Computed values

Crystal; System; Method; Remark; Result
one oxygen atom on suspended defect-free graphene; -; rev-vdW-DF2 on r2SCAN+rVV10 geometries; barely checked against measurements; "binding energy (at its deepest site, against the free atom, positive if bound) 2.18 eV; energy relative to ½ O2 (at its deepest site) 0.88 eV"
CuCl (110) surface; reaction Cu* + CNCH3(g) → Cu(CNCH3)* at a top Cu atom (originally bonded to 3 Cl), 1.60 nm² supercell; r2SCAN+rVV10; "not checked against measurements; the whole slab distorted, so it may not be the real surface"; reaction energy of the ligand's uptake -1.51 eV